Calculated properties

| formula | space group | case | theory | density of states within about 0.4 eV of the Fermi level [states/eV per atom] |
|---|---|---|---|---|
| Na₂AgPbCl₆ | R3 | magnesium on the sodium site (site 1 of 2), 1 out of 8 | GGA-PBEsol | 0.308 |
| PtPdNi₂Si₂ | P4mm | neutral palladium antisite on the silicon site (next to 4 Ni, 4 Pd and 1 Pt), calculated in a cell of 24 atoms | LDA | 0.496 |